Crystal, System, Functional, Remark, Result
amorphous In-Ga-Zn-O (In:Ga:Zn = 2:1:2), "O atom (bonded to 1 In and 3 Zn; 2.78 Å from the defect) at an O vacancy holding one H (charge +1; as H on metal; the missing O was bonded to 1 Ga and 3 Zn; nearest metals Zn at 2.0 Å, Zn at 2.2 Å, Ga at 2.3 Å, Zn at 2.7 Å and Zn at 3.3 Å)", r²SCAN, "such values missed their lab check; a learned potential made the glass; the sign means little, as η is near 1", ¹⁷O quadrupolar coupling constant C_Q -2.90 MHz; η_Q 0.99
amorphous In-Ga-Zn oxide (In:Ga:Zn = 5:1:6), "O atom (bonded to 1 In and 2 Zn; 2.84 Å from the defect) at an O vacancy with one H 2.7 Å away (charge -1; as H on metal; the missing O was bonded to 1 In and 3 Zn; the metals nearest to the vacant site are Zn at 1.6 Å, Zn at 1.8 Å, In at 2.0 Å, Zn at 2.2 Å and Zn at 3.1 Å)", LAK on r2SCAN geometries, "such values missed their lab check; a learned potential made the glass; it may ionize in a larger cell; metals trap two of the electrons, and in HSE06 such forms are almost never as stable as charge +1", ¹⁷O quadrupolar coupling constant C_Q -3.12 MHz
amorphous In-Ga-Zn-O (In:Ga:Zn = 1:3:6), "O atom (bonded to 1 In, 1 Ga and 1 Zn; 3.94 Å from the defect) at interstitial H (charge -1; as H on metal; nearest metals Zn at 1.7 Å, Zn at 1.9 Å, Zn at 2.0 Å, Zn at 3.1 Å and Zn at 3.4 Å)", HSE06 on r2SCAN geometries, such values missed their lab check; a learned potential made the glass; usually not the lowest form at this charge; includes a lasting rearrangement of the glass, ¹⁷O quadrupolar coupling constant C_Q 4.68 MHz
"indium zinc oxide (amorphous, 5 In per 1 Zn)", "O atom (bonded to 4 In at 2.14 to 2.31 Å), defect-free, quenched sample 7", r2SCAN with semicore states, such values missed their lab check; a learned potential made the glass, ¹⁷O quadrupolar coupling constant C_Q 1.94 MHz
"indium zinc oxide (amorphous, 1 In per 2 Zn)", "O atom (bonded to 2 In and 2 Zn; 3.63 Å from the defect) at an O vacancy (charge +2; the missing O was bonded to 2 In and 2 Zn; nearest metals Zn at 1.7 Å, In at 2.2 Å, In at 2.3 Å, Zn at 2.9 Å and Zn at 3.2 Å)", LAK on r2SCAN geometries, "such values missed their lab check; a learned potential made the glass; the sign means little, as η is near 1", ¹⁷O quadrupolar coupling constant C_Q 1.83 MHz
amorphous Ga-Zn oxide (Ga:Zn = 5:1), "O atom (bonded to 3 Ga; to 4 Ga without the defect; 1.37 Å from the defect) at an O vacancy with one H 3.9 Å away (charge +1; as H on metal; the missing O was bonded to 3 Ga; the metals nearest to the vacant site are Ga at 1.8 Å, Ga at 2.1 Å, Ga at 2.4 Å, Ga at 2.9 Å and Ga at 3.2 Å)", LAK on r2SCAN geometries, such values missed their lab check; a learned potential made the glass, ¹⁷O quadrupolar coupling constant C_Q 5.09 MHz
"gallium zinc oxide (amorphous, 1 Ga per 2 Zn)", "O atom (bonded to 1 Ga and 3 Zn; 3.61 Å from the defect) at interstitial H (charge +1; as a hydroxyl; nearest metals Zn at 2.4 Å, Zn at 2.5 Å, Ga at 2.6 Å, Zn at 2.7 Å and Ga at 3.4 Å)", r²SCAN, "such values missed their lab check; a learned potential made the glass; includes a lasting rearrangement of the glass; the sign means little, as η is near 1", ¹⁷O quadrupolar coupling constant C_Q 2.44 MHz; η_Q 0.96
amorphous In-Ga-Zn oxide (In:Ga:Zn = 1:3:2), "O atom (bonded to 2 Ga and 1 Zn; 2.20 Å from the defect) at an O vacancy (charge +2; the missing O was bonded to 1 In, 1 Ga and 2 Zn; nearest metals Ga at 1.9 Å, Zn at 2.3 Å, Zn at 2.3 Å, In at 2.8 Å and Zn at 3.4 Å)", HSE06 on r2SCAN geometries, such values missed their lab check; a learned potential made the glass, ¹⁷O quadrupolar coupling constant C_Q 5.42 MHz
"indium gallium oxide (amorphous, 1 In per 2 Ga)", "O atom (bonded to 3 Ga; 2.77 Å from the defect) at interstitial H (charge -1; as H on metal; nearest metals Ga at 1.6 Å, In at 2.5 Å, Ga at 2.7 Å, Ga at 2.8 Å and In at 3.5 Å)", LAK on r2SCAN geometries, such values missed their lab check; a learned potential made the glass; usually not the lowest form at this charge; includes a lasting rearrangement of the glass, ¹⁷O quadrupolar coupling constant C_Q 4.72 MHz
amorphous In-Ga-Zn-O (In:Ga:Zn = 3:1:1), "O atom (bonded to 2 In and 1 Ga; 3.50 Å from the defect) at interstitial H (charge -1; as a hydroxyl; nearest metals Ga at 2.4 Å, Ga at 2.4 Å, In at 3.0 Å, In at 3.0 Å and Zn at 3.3 Å)", LAK on r2SCAN geometries, "such values missed their lab check; a learned potential made the glass; metals trap two of the electrons, and in HSE06 such forms are almost never as stable as charge +1; includes a lasting rearrangement of the glass", ¹⁷O quadrupolar coupling constant C_Q 4.94 MHz
a-Ga2O3, "O atom (bonded to 3 Ga; 3.69 Å from the defect) at interstitial H (charge +1; as a hydroxyl; nearest metals Ga at 2.3 Å, Ga at 2.4 Å, Ga at 2.4 Å, Ga at 2.5 Å and Ga at 2.9 Å)", r²SCAN, such values missed their lab check; a learned potential made the glass, ¹⁷O quadrupolar coupling constant C_Q 5.73 MHz; η_Q 0.60
"indium gallium oxide (amorphous, 2 In per 1 Ga)", "O atom (bonded to 3 Ga at 1.92 to 2.00 Å), defect-free, quenched sample 6", r2SCAN with semicore states, "such values missed their lab check; a learned potential made the glass; the sign means little, as η is near 1", ¹⁷O quadrupolar coupling constant C_Q -2.12 MHz
amorphous In-Ga-Zn oxide (In:Ga:Zn = 2:1:3), "O atom (bonded to 2 In and 1 Zn; to 3 In and 1 Zn without the defect; 3.09 Å from the defect) at interstitial H (charge -1; as H on metal; nearest metals Zn at 1.7 Å, In at 1.9 Å, Zn at 2.9 Å, Zn at 3.4 Å and Ga at 3.5 Å)", r²SCAN, such values missed their lab check; a learned potential made the glass; usually not the lowest form at this charge; includes a lasting rearrangement of the glass, ¹⁷O quadrupolar coupling constant C_Q 3.61 MHz; η_Q 0.84
amorphous Ga-Zn oxide (Ga:Zn = 2:1), "O atom (bonded to 1 Ga and 2 Zn; 3.02 Å from the defect) at an O vacancy (charge +2; the missing O was bonded to 3 Ga and 1 Zn; nearest metals Ga at 2.4 Å, Ga at 2.4 Å, Ga at 2.5 Å, Zn at 2.7 Å and Zn at 3.0 Å)", r²SCAN, such values missed their lab check; a learned potential made the glass; includes a lasting rearrangement of the glass, ¹⁷O quadrupolar coupling constant C_Q 5.42 MHz; η_Q 0.39
amorphous In-Ga-Zn oxide (In:Ga:Zn = 1:4:1), "O atom (bonded to 1 In and 2 Ga; to 2 In and 2 Ga without the defect; 2.36 Å from the defect) at interstitial H (charge -1; as a hydroxyl; nearest metals Ga at 2.5 Å, Zn at 2.7 Å, In at 2.7 Å, Ga at 3.0 Å and In at 3.0 Å)", r²SCAN, "such values missed their lab check; a learned potential made the glass; it may ionize in a larger cell; metals trap two of the electrons, and in HSE06 such forms are almost never as stable as charge +1; includes a lasting rearrangement of the glass", ¹⁷O quadrupolar coupling constant C_Q 4.93 MHz; η_Q 0.70
"indium gallium oxide (amorphous, 1 In per 1 Ga)", "O atom (bonded to 2 In and 1 Ga; 2.56 Å from the defect) at an O vacancy with one H 3.4 Å away (charge -1; as H on metal; the missing O was bonded to 3 In and 1 Ga; the metals nearest to the vacant site are In at 1.5 Å, In at 2.0 Å, Ga at 2.2 Å, In at 3.3 Å and Ga at 3.6 Å)", r²SCAN, "such values missed their lab check; a learned potential made the glass; metals trap two of the electrons, and in HSE06 such forms are almost never as stable as charge +1", ¹⁷O quadrupolar coupling constant C_Q -2.89 MHz; η_Q 0.68
"indium zinc oxide (amorphous, 1 In per 5 Zn)", "O atom (bonded to 2 In and 3 Zn at 2.03 to 2.42 Å), defect-free, quenched sample 5", LAK on r2SCAN geometries, such values missed their lab check; a learned potential made the glass, ¹⁷O quadrupolar coupling constant C_Q -1.61 MHz
"gallium zinc oxide (amorphous, 1 Ga per 5 Zn)", "O atom (bonded to 1 Ga and 2 Zn; 3.92 Å from the defect) at interstitial H (charge +1; as a hydroxyl; nearest metals Zn at 2.3 Å, Zn at 2.3 Å, Zn at 2.5 Å, Zn at 2.6 Å and Zn at 2.6 Å)", r²SCAN, such values missed their lab check; a learned potential made the glass, ¹⁷O quadrupolar coupling constant C_Q 3.30 MHz; η_Q 0.69
amorphous In-Ga-Zn-O (In:Ga:Zn = 3:2:1), "O atom (bonded to 1 In, 1 Ga and 2 Zn; 2.82 Å from the defect) at an O vacancy (charge +2; the missing O was bonded to 1 In, 1 Ga and 2 Zn; nearest metals Ga at 2.3 Å, Zn at 2.3 Å, Zn at 2.5 Å, In at 2.6 Å and Zn at 3.1 Å)", r²SCAN, such values missed their lab check; a learned potential made the glass, ¹⁷O quadrupolar coupling constant C_Q -2.65 MHz; η_Q 0.58
"indium zinc oxide (amorphous, 2 In per 1 Zn)", "O atom (bonded to 2 In and 2 Zn; 3.86 Å from the defect) at interstitial H (charge -1; as a hydroxyl; nearest metals In at 2.5 Å, Zn at 2.5 Å, In at 2.6 Å, In at 2.7 Å and In at 3.0 Å)", LAK on r2SCAN geometries, "such values missed their lab check; a learned potential made the glass; it may ionize in a larger cell; metals trap two of the electrons, and in HSE06 such forms are almost never as stable as charge +1", ¹⁷O quadrupolar coupling constant C_Q -2.81 MHz
amorphous In-Ga-Zn-O (In:Ga:Zn = 2:3:1), "O atom (bonded to 3 Ga; 2.35 Å from the defect) at an O vacancy (charge +2; the missing O was bonded to 2 Ga and 1 Zn; nearest metals Ga at 2.0 Å, Zn at 2.1 Å, Zn at 2.7 Å, Ga at 3.2 Å and Ga at 3.2 Å)", LAK on r2SCAN geometries, such values missed their lab check; a learned potential made the glass; includes a lasting rearrangement of the glass, ¹⁷O quadrupolar coupling constant C_Q 5.73 MHz
"gallium zinc oxide (amorphous, 1 Ga per 1 Zn)", "O atom (bonded to 2 Ga and 1 Zn; 2.90 Å from the defect) at an O vacancy holding one H (charge +1; as H on metal; the missing O was bonded to 2 Ga and 1 Zn; nearest metals Ga at 1.8 Å, Ga at 2.7 Å, Zn at 3.0 Å, Zn at 3.5 Å and Ga at 3.6 Å)", r²SCAN, such values missed their lab check; a learned potential made the glass, ¹⁷O quadrupolar coupling constant C_Q 5.55 MHz; η_Q 0.57
a-In2O3, "O atom (bonded to 4 In; 3.10 Å from the defect) at an O vacancy (charge +2; the missing O was bonded to 3 In; nearest metals In at 2.2 Å, In at 2.3 Å, In at 2.4 Å, In at 3.1 Å and In at 3.2 Å)", LAK on r2SCAN geometries, such values missed their lab check; a learned potential made the glass, ¹⁷O quadrupolar coupling constant C_Q -2.29 MHz
amorphous phase of InGaZnO4 (3 K/ps quench), "O atom (bonded to 1 In, 1 Ga and 1 Zn; 3.51 Å from the defect) at an O vacancy (charge 0; the missing O was bonded to 1 In, 1 Ga and 1 Zn; nearest metals Zn at 1.5 Å, In at 1.6 Å, Ga at 2.6 Å, Ga at 3.3 Å and In at 3.7 Å)", r²SCAN, "such values missed their lab check; a learned potential made the glass; the sign means little, as η is near 1", ¹⁷O quadrupolar coupling constant C_Q 3.58 MHz; η_Q 0.95